{"compound": "BiCl6InRb2", "space_group": "Fm-3m, cubic", "method": "GW (G₀W₀@r²SCAN)", "computed electronic band gap [eV]": 2.42}